{"compound": "orthorhombic MgRuN2", "space_group": "Pna21, no. 33", "method": "HSE06", "formation energy from the elements [eV atom⁻¹]": -0.03}
{"compound": "rhombohedral YBi3Mn4O14", "space_group": "R32, no. 155", "method": "r2SCAN+U", "formation energy from the elements [eV atom⁻¹]": -1.94}
{"compound": "orthorhombic Y2WN4", "space_group": "Pnma, no. 62", "method": "r2SCAN", "formation energy from the elements [eV atom⁻¹]": -1.50}
{"compound": "rhombohedral PtSn3Se4S4", "space_group": "R-3m, no. 166", "method": "r2SCAN+rVV10", "formation energy from the elements [eV atom⁻¹]": -0.47}
{"compound": "tetragonal Na4Pd2O", "space_group": "I4/mmm, no. 139", "method": "r2SCAN", "formation energy from the elements [eV atom⁻¹]": -0.55}
{"compound": "orthorhombic silicon carbide", "space_group": "Pnnm, no. 58", "method": "r2SCAN", "formation energy from the elements [eV atom⁻¹]": -0.26, "observed": "SiC (phase not stated): formation enthalpy = -65.3 kJ/mol (298 K, marked uncertain)"}
{"compound": "orthorhombic Mg3BiSb5", "space_group": "I212121, no. 24", "method": "r2SCAN+rVV10", "formation energy from the elements [eV atom⁻¹]": -0.22}
{"compound": "KUS3", "space_group": "Pnma", "method": "r2SCAN", "formation energy from the elements [eV atom⁻¹]": -1.64}